Simulation summary

PBEsol on HSE06 geometries run on diamond cubic Si (Fd-3m), Zn on Si's site next to interstitial Na, charge 0, spin 1/2, about Cs symmetry, nucleus: Si with 4 Si at 2.35 to 2.36 Å, 6.05 Å from the atom with the most spin (remark: probably depends on the cell's size) finished: spin-up minus spin-down electron count in the atom's Voronoi cell = 0.022 electrons
PBE0-D3(BJ)/SMD//B3LYP-D4 run on the aqueous cleavage of the Ti-O bond of Ti(OH)3-OTi(OH)3 (a cluster model of TiO2) by OH⁻, no further explicit waters, etchant at 1 mol/L, hydrolysis (remark: this method missed its lab check; includes the metal's uptake of water; the metal may hold too few waters; with so few waters the separated reactants lie too high, so the etchant seems too reactive; forms with a further bridge, which can be much lower, were left out) finished: ΔG of the reactant complex vs. separated reactants (25 °C) = -94.2 kJ/mol, activation free energy ΔG‡ for breaking the Ti-O bond at 25 °C (referenced to infinitely separated reactants) = -55.9 kJ/mol, product-complex free energy at 25 °C, referenced to the free reactants = -72.8 kJ/mol
RPBE//rev-vdW-DF2 run on the reaction PH3* → PH2* + H* on Al/Cu-terminated θ-CuAl2(101) (remark: not checked against measurements) finished: reaction energy at infinite separation of the adsorbed species = -0.37 eV
rev-vdW-DF2 run on O-precovered Ru(10-15) (8.9 O per nm²) with adsorbed NH₂NH, 1.35 nm² cell (remark: the layer rearranges into a higher form than its reference, and a lower one may exist; the search may have missed a lower arrangement of the layer) finished: net charge of the adsorbed species by Bader analysis = -0.10 e, ΔΦ (after minus before adsorption) = -0.45 eV, maximum harmonic vibrational wavenumber of the adsorbate = 3306 cm-1
r²SCAN+rVV10 run on W(110) (clean), band of the rock of CH3 bonded to N (the 3rd highest in wavenumber of 3 such; one mode per cell) at the reacting site after the step SiMe3(NMe2) → SiMe3* + NMe2*, 1.1 nm² cell (remark: not checked against measurements; the product may have lower forms) finished: integrated IR absorption intensity per cell, polarised along the surface normal = 0.0 km/mol
harmonic transition-state theory on RPBE//rev-vdW-DF2 run on the reaction Ir(Me-amd)(CO)2* → Ir(CH3NC(CH3)NCH2)(CO)2* + H* on Ir(111) precovered with 11.2 Al per nm², 1.61 nm² cell, Me-amd: N,N'-dimethylacetamidinate (remark: the surface itself rearranges; an adsorbed state may be short-lived; the barrier may be far too high, as the path may not begin at the reactant's lowest pose; the search may have missed a lower arrangement of the layer; only an estimate, as no saddle converged; may be too fast, as any rise to the separated fragments isn't counted) finished: 200 °C forward rate constant, log10(k/s⁻¹) = -0.7, 300 °C forward rate constant, log10(k/s⁻¹) = 1.8, 400 °C forward rate constant, log10(k/s⁻¹) = 3.5
optB86b-vdW on r²SCAN geometries run on TiSi (titanium monosilicide) (Pnma), titanium-site rhodium (Rh_Ti) (remark: not checked against measurements) finished: heat of solution of rhodium (references: bulk Rh and bulk Ti) = 1.38 eV
r²SCAN+rVV10//rev-vdW-DF2 run on the reaction Si3H8* → SiH3SiH2* + SiH3* on Si-terminated tetragonal MoSi2(112) precovered with 5.6 I per nm², 1.24 nm² cell (remark: the same calculation in rev-vdW-DF2 missed its lab check on clean surfaces' barriers; the barrier may be far too high, as the path may not begin at the reactant's lowest pose; the surface itself rearranges; the layer rearranges into a higher form than its reference, and a lower one may exist; the search may have missed a lower arrangement of the layer; only an estimate, as no saddle converged) finished: transition-state energy relative to the gas-phase reactant = 2.25 eV, ΔETS relative to the clean surface (gas-phase reference for both) = 2.28 eV
PBEsol on rescaled r²SCAN geometries run on RuO₂ (ruthenium oxide) (P4₂/mnm), N trapped at a vacancy of O (remark: not checked against measurements; run without spin, though r2SCAN would give the crystal moments) finished: log10 of the vacancy concentration per host atom required to trap 50% of the N at 100 °C = -71.3, log10 of the vacancy concentration per host atom required to trap 50% of the N at 400 °C = -39.3, log10 of the vacancy concentration per host atom required to trap 50% of the N at 800 °C = -24.5
hybrid DFT (HSE06) run on BN (boron nitride) (F-43m), boron-site magnesium neighboring hydrogen at an interstitial site (Mg_B–Hᵢ), charge -1, spin 1/2, about C3v symmetry, nucleus: N with 3 B at 1.50 to 1.51 Å and 1 Mg at 1.85 Å, 2.0 Å from the atom with the most spin, mean of 3 alike (remark: this charge is never the stable one) finished: ¹⁴N principal hyperfine coupling constant (smallest in magnitude) = 12.0 MHz, principal component of A(¹⁴N) with the second-largest magnitude = 12.1 MHz, ¹⁴N HFC tensor principal value of greatest magnitude = 21.0 MHz, core-polarization correction to the ¹⁴N Fermi-contact hyperfine coupling = -2.42 MHz
LAK on r²SCAN geometries run on amorphous In-Ga oxide (In:Ga = 3:1), H atom (neighbours In at 1.84 Å (which has 5 O), In at 2.31 Å (6 O); nearest O at 2.32 and 2.36 Å) at interstitial H (charge -1; as H on metal; nearest metals In at 1.8 Å, In at 2.3 Å, Ga at 2.4 Å, Ga at 2.6 Å and Ga at 2.9 Å) (remark: such values missed their lab check, which had only other elements; a learned potential made the glass; it may ionize in a larger cell; usually not the lowest form at this charge) finished: C_Q(²H) = 0.041 MHz, EFG asymmetry parameter η = 0.40
binary-encounter-Bethe (BEB) theory on Hartree-Fock orbitals with an ωB97M-V threshold run on gaseous ZrO(OH)2, name: dihydroxooxozirconium (remark: not checked against measurements) finished: kiz (Maxwellian, Te = 2 eV) = 1.3e-16 m³/s, kiz (Maxwellian, Te = 3 eV) = 1.3e-15 m³/s, kiz (Maxwellian, Te = 5 eV) = 9.7e-15 m³/s
rev-vdW-DF2//r²SCAN+rVV10 run on α-cristobalite SiO₂(101) with an F coverage of 4.9 nm⁻², ligand transfer F* + Si(CH3)3(OCH3) → OCH3* + SiF(CH3)3, which hands OCH3 to a top Si atom (originally bonded to 3 O and 1 F), 1.63 nm² cell (remark: not checked against measurements) finished: adsorption energy E_ads prior to reaction, with negative values for exothermic adsorption = -0.38 eV, energy of reaction between the separated reactants and the separated products = -0.27 eV, ΔE_rxn (separated reactants → adsorbed products, before desorption) = -0.54 eV, product desorption energy = 0.26 eV
rev-vdW-DF2 with spin-orbit coupling run on 3-layer stack of α-In2Se3-type Ga2Se3 (fourfold side down) in AbBcA BcCaB CaAbC stacking, sites lettered from the bottom, anions in capitals (remark: not checked against measurements; rough, as the gap is nearly or fully closed) finished: valence band edge position EV relative to E_vac above the slab (at 0.29 of the path from Γ to M) = -6.166 eV, share of the VBM partial charge density in layer 1 from the bottom = 0.00 %, share of the VBM partial charge density in layer 2 from the bottom = 0.00 %, share of the VBM partial charge density in layer 3 from the bottom = 100 %, E_CBM at wave vector 0.04 × ΓK w.r.t. the vacuum above the top surface = -6.237 eV, fraction of the CBM state localized on layer 1 from the bottom = 3 %
hybrid DFT (HSE06) run on cubic zinc(II) selenide, selenium-site arsenic (As_Se), net spin 0 μB at charge +1 and 1 μB at charge 0 (remark: one vibration describes it poorly; such barriers missed their lab check, and real ones can be far lower) finished: classical electron-capture energy barrier from the crossing of the configuration-coordinate curves, initial charge +1 = 0.00 eV
HISS run on wurtzite aluminium nitride (P6₃mc), aluminum-site sodium (Na_Al), net spin 3 μB at charge +1 and 2 μB at charge 0 (remark: the spin is unsure; such values missed their lab check) finished: energy released on relaxing charge state +1 from the equilibrium geometry of charge state 0 to its own = 0.83 eV, Huang–Rhys factor for lattice relaxation after the charge-state change 0 → +1, evaluated in charge state +1 = 13, ħΩ (charge +1, +1/0 configuration coordinate) = 55 meV, energy released on relaxing charge state 0 from the equilibrium geometry of charge state +1 to its own = 0.88 eV, Huang–Rhys factor for lattice relaxation after the charge-state change +1 → 0, evaluated in charge state 0 = 13, ħΩ (charge 0, +1/0 configuration coordinate) = 59 meV
harmonic transition-state theory on RPBE//rev-vdW-DF2 run on reaction NiCp2* → Ni(Cp)* + (Cp)* on Ni/Si-terminated NiSi(111) precovered with 5.2 Cl per nm², 1.54 nm² cell (remark: the layer rearranges into a higher form than its reference, and a lower one may exist; the search may have missed a lower arrangement of the layer; DFT didn't follow the whole path; may be too fast, as any rise to the separated fragments isn't counted; the reactant is unbound in this method, so this means little) finished: 200 °C forward rate constant, log10(k/s⁻¹) = -12.2, 300 °C forward rate constant, log10(k/s⁻¹) = -7.9, 400 °C forward rate constant, log10(k/s⁻¹) = -4.9
binary-encounter-Bethe (BEB) theory on G0W0 levels//ωB97X-D3(BJ) run on gaseous SnMe2Br2, name: dibromodimethyltin (remark: not checked against measurements) finished: E(σ_max) for electron-impact ionization = 62 eV
PBEsol ΔSCF on HSE06 geometries run on SiO₂ over Si₃N₄, Si atom (bonded to 4 N at 1.69 to 2.03 Å; 2.9 Å from the defect's centre; 5.2 Å into the amorphous Si3N4 from the other interface) at an N vacancy (charge +1; 5.8 Å into the amorphous Si3N4 from the interface) in a stack (remark: atoms' shifts narrowly missed their lab check; one small model of the interface; atoms move off their sites; a lower structure may be missing; the frozen core made Si's shifts 12% too large in test molecules) finished: Si 2p chemical shift relative to the same atom in the absence of the defect = 0.53 eV, initial-state Si 2p binding energy shift relative to the same atom in the defect-free structure = 0.66 eV, Si 2p chemical shift due to final-state effects, relative to the same atom in the defect-free system = -0.13 eV
DFT (r2SCAN) run on V_O near an interface of the La-doped HfO₂/SiO₂/Si(001) stack, 0.3 Å into the amorphous SiO2 from interface 3, the second interface of SiO2 with HfO2, total charge 0, reaction: the O vacancy + H2 → 2 H on its cations (remark: one path at one site in one model; only H's modes are counted; not checked against measurements) finished: forward-barrier shift from zero-point motion with hydrogen = -0.025 eV, zero-point energy correction to the forward activation energy, with deuterium = -0.018 eV, ZPE correction to the reverse activation energy (H) = -0.040 eV, zero-point vibrational energy correction to the reverse activation barrier, deuterium isotope = -0.028 eV, ΔZPE of reaction for H = 0.015 eV, zero-point energy correction to the reaction energy, with deuterium = 0.011 eV
hybrid DFT (HSE06) run on near-interface indium vacancy at the Al₂O₃/In₀.₅Ga₀.₅As(001) interface with cation termination, 0.3 Å into the In0.5Ga0.5As from interface 2, the lower cation-terminated (001) face of In0.5Ga0.5As against Al2O3, at a site bonded to 2 As + 3 O (remark: one site in one model) finished: net spin magnetic moment in charge state -2 = 1 Bohr magnetons, minimum As–As distance across the vacancy (q = -2) = 2.96 Å, Hirshfeld spin on the main spin-bearing atom, As, q = -2 = 0.28 Bohr magnetons
harmonic transition-state theory on r²SCAN+rVV10//rev-vdW-DF2 run on reaction Ti(N(CH3)2)2Cl2* + H* → Ti(N(CH3)2)Cl2* + HN(CH3)2* on Si/Ti-terminated C54-TiSi2(131) (axes a < b < c) (remark: the same calculation in rev-vdW-DF2 missed its lab check on barriers) finished: base-10 logarithm of the per-site forward rate constant in s⁻¹ at 200 °C and unit coverages = -0.5, base-10 logarithm of the per-site forward rate constant in s⁻¹ at 300 °C and unit coverages = 2.0, base-10 logarithm of the per-site forward rate constant in s⁻¹ at 400 °C and unit coverages = 3.8, log10 of the backward rate constant in site⁻¹ s⁻¹ at 300 °C and unit coverages = -8.9
hybrid DFT (HSE06) run on monoclinic zirconium oxide, zirconium-site osmium (Os_Zr), charge -1, spin 1/2, about C1 symmetry, nucleus: O with 3 Zr at 2.14 to 2.28 Å and 1 Os at 2.16 Å, 2.16 Å from the atom with the most spin finished: ¹⁷O isotropic hyperfine coupling constant = -8.60 MHz, electron–nuclear dipolar coupling constant T for ¹⁷O (A∥ = A_iso + 2T) = -3.92 MHz, ¹⁷O quadrupole coupling constant = -2.52 MHz, EFG asymmetry parameter η = 0.34, spin-up minus spin-down electron count in the atom's Voronoi cell = 0.022 electrons, s-orbital spin population in the atom's PAW sphere = 0.001 electrons
RPBE//rev-vdW-DF2 run on the reaction TaI5* → TaI4* + I* on Si-terminated TaSi2(10-12) precovered with 6.5 CH3 per nm², 1.53 nm² cell (remark: the surface itself rearranges; the clean surface was searched harder than the layer; it binds differently on the clean surface; the clean surface's value is doubtful) finished: ΔETS relative to the clean surface (gas-phase reference for both) = 1.26 eV
rev-vdW-DF2 run on SiH₃Cl(ads) → SiH₂Cl(ads) + H(ads) on Mo₃Si(110) (Si termination, I precoverage 5.9 nm⁻²), 1.35 nm² cell (remark: not checked against measurements) finished: reaction energy at infinite separation of the adsorbed species = 0.55 eV
LAK ΔSCF on r²SCAN geometries run on amorphous In-Ga-Zn oxide (In:Ga:Zn = 1:2:1), In atom (with a share of the trapped electrons; neighbours O at 2.11, 2.11 and 2.24 Å; nearest metal In at 2.91 Å; 3.6 Å from the defect) at an O vacancy holding one H (charge -1; as H on metal; the missing O was bonded to 1 In and 2 Ga; nearest metals Ga at 1.9 Å, Ga at 1.9 Å, Zn at 3.0 Å, Ga at 3.1 Å and Ga at 3.2 Å) (remark: not checked against measurements; a learned potential made the glass; it may ionize in a larger cell; metals trap two of the electrons, and in HSE06 such forms are almost never as stable as charge +1; includes a lasting rearrangement of the glass; without the cell's charged background, about 0.2 eV higher per unit of positive charge) finished: In 3d binding energy relative to the average for indium in the defect-free film = -0.78 eV
r²SCAN+rVV10 on rev-vdW-DF2 geometries run on bare TiC(100), ordered monolayer of the carboxylic acid C13H26O2 (R-COOH → RCOO* + ½ H2, R = dodecyl), 5.36 molecules per nm², 1 per cell (remark: not checked against measurements) finished: per-molecule reaction energy ΔEr (from the uncoated surface and gaseous reactant, ΔEr < 0 favorable) = -1.94 eV, WF of the uncoated surface = 4.54 eV
transition-state theory on RPBE//r²SCAN+rVV10 run on hydroxylated α-Al₂O₃(0001) surface bearing 15.3 bridging OH per nm², reaction O-H* + Al2Cl6 → O-Al2Cl5* + HCl (first ligand exchange), 1.37 nm² cell (remark: r2SCAN+rVV10 missed its lab check on barriers; a barrierless path may exist; a higher saddle may lie on the way) finished: log10(k/s⁻¹) from the adsorbed state at 100 °C = 0.6, log10(k/s⁻¹) from the adsorbed state at 200 °C = 3.3, log10(k/s⁻¹) from the adsorbed state at 300 °C = 5.0, log10(k/s⁻¹) from the adsorbed state at 400 °C = 6.3
ωB97M-V/C-PCM//B3LYP-D4 run on aqueous-phase reaction between CH₃C(O)OOH and Si(NH₂)₃(SiH₃) forming CH₃COOH and Si(NH₂)₃(OSiH₃), undissociated molecules at 1 mol/L in pure water, no explicit solvent (remark: checked against only a few measurements) finished: Gibbs free energy of reaction at 25 °C = -550.3 kJ/mol
r²SCAN+rVV10//rev-vdW-DF2 run on dissociation of adsorbed AlBrCl into AlBr* and Cl* on Al-terminated ZrAl₃(110) (D0₂₃ structure) (remark: the same calculation in rev-vdW-DF2 missed its lab check) finished: energy barrier for the surface reaction from the adsorbed initial state = 0.32 eV
ωB97X-D3(BJ) run on gaseous WH((CH3)3CN)2(N(CH3)2) finished: molecular dipole moment = 2.24 D
PBEsol on r²SCAN geometries run on Ta₄N₅ (I4/m), nitrogen-site bismuth (Bi_N), the lowest of the inequivalent sites (remark: not checked against measurements) finished: dissolution energy of Bi with bulk Bi and N₂ as reference states = 8.69 eV